Q: What does HSE06 give for Ca<sub>2</sub>PdH<sub>4</sub> (I4/mmm, #139)?
A: The computed smallest direct gap is 1.256 eV, the hole mass (harmonic mean over directions) is 0.723 m_e, the shear modulus (Hill average) is 28.72 GPa, the Young's modulus (Hill average) is 71.77 GPa, the elastic constant C11 is 102.9 GPa and the elastic constant C12 is 13.79 GPa.